Simulation summary

1. BaTeI (space group #12), neutral I_{Te} center, 30-atom supercell: DFT-r2SCAN calculated widest gap near the Fermi level 1.360 eV, calculated gap between filled and empty levels 0.000 eV
2. TaRh (space group P4/nmm): vdW-DF3-opt1 density of states within about 0.4 eV of the Fermi level 0.851 states/eV per atom
3. Sn₆GeSi₅ (space group #6), neutral Si_{Sn} center (site 5 of 6), relative to the pure elements, supercell of 24 atoms: DFT-HSE06 (remark: doubtful: it includes the strain energy of another functional's geometry) formation energy 0.06 eV
4. ZrMo₂ReS₈ (space group #25): BEEF-vdW density of states within about 0.4 eV of the Fermi level 0.443 states/eV per atom
5. SnZrO3 (space group R-3): rVV10 volume 17.5 Å³/atom
6. L12 Ni3Sn (space group Pm-3m), As substituting for Sn, 1 in 8: MACE-MPA-0 (machine-learned potential) substitution energy 0.18 eV
7. Mg₈SiSn₃, thin film exposing the (111) face, roughly 12 angstroms thick: HISS+SOC calculated band gap 0.70 eV
8. AlVO4 (space group C2/m), Sn substituting for V, 1 in 6: DFT-HSE06 calculated gap between filled and empty levels 2.166 eV, net spin moment of the cell 1 μB, largest spin moment on one atom 0.696 μB
9. ZnCdHg₂S₃Se (space group #6): DFT-r2SCAN formation energy -0.52 eV/atom
10. SrRuIrO6 (space group P312), neutral F interstitial, 27-atom cell, from the pure elements: r2SCAN+D3(BJ) (remark: doubtful) formation energy -0.67 eV
11. antifluorite potassium hexabromoiridate, neutral Kᵢ center, 36-atom supercell: r2SCAN+SOC density of states within about 0.4 eV of the Fermi level 0.371 states/eV per atom
12. HfSnPtS₂Se₄ (space group #8): r2SCAN+D3(BJ) energy of mixing from Sn2PtS2Se4 and Hf2PtS2Se4 in the Cm structure 9.946 meV/atom
13. Y₈PSe₄S₃ (space group #166), neutral P_{Se} center (site 1 of 2), relative to the pure elements, supercell of 32 atoms: BEEF-vdW (remark: doubtful: it includes the strain energy of another functional's geometry) formation energy 0.15 eV
14. GdIrIn (space group #157), Ni_{Ir} center (next to 6 Gd and 3 In), 1-in-9 replacement: HSE12s density of states within about 0.4 eV of the Fermi level 0.537 states/eV per atom, spin polarisation near the Fermi level 11.89 %, net spin moment of the cell 65.14 μB, largest spin moment on one atom 7.165 μB
15. Cs₂InCrI₂Cl₄ (space group #139): DFT-PBEsol (remark: doubtful: the cell and its end members may not have kept one structure) energy of mixing from Cs2InCrCl6 and Cs2InCrI6 in the Fm-3m structure 25.46 meV/atom
16. Y₆PAs₅ (space group #12), Zr_{Y} center (site 1 of 2), 1-in-18 replacement: DFT-HSE06 substitution energy 0.95 eV
17. Ba₂CaPd₃O₆ (space group #69), Sr_{Ba} center (8-fold site), x_Sr = 25%: DFT-HSE06 lattice constant a 8.733 Å, lattice constant b 11.36 Å, lattice constant c 14.91 Å, mean distance from the doped site to its 8 nearest neighbours 2.727 Å, change in volume per atom -2.203 %
18. Mn₃Co₄Si (space group #139): PBEsol+DMFT largest lasting moment of a d shell in the paramagnet 3.269 μB, largest instantaneous moment of a d shell 3.486 μB
19. Ba₄BiSe₂ (space group #141), S_{Se} center, 1-in-8 replacement: DFT-HSE06 density of states within about 0.4 eV of the Fermi level 0.561 states/eV per atom
20. indium monobismuthide (InBi) (space group #129), (1 0 1) slab, 3.5 Å slab: DFT-r2SCAN (remark: doubtful) work function 4.25 eV
21. NaCd7O8 (space group P4/mmm), far pair: DFT-r2SCAN density of states within about 0.4 eV of the Fermi level 0.515 states/eV per atom, interaction energy of the pair (negative for attraction) 0.264 eV
22. HfPd14Al (space group P4/mmm), neutral Pd vacancy (site 5 of 5), 32-atom cell, from the pure elements: MACE-MPA-0 (machine-learned potential) formation energy 1.45 eV
23. USiS (space group P4/nmm), neutral Si vacancy, 24-atom cell, from the pure elements: DFT-HSE06 (remark: doubtful: it includes the strain energy of another functional's geometry) formation energy 1.81 eV
24. TaRhCu₃Ni (space group #160): MACE-MPA-0 (machine-learned potential) bulk modulus 201 GPa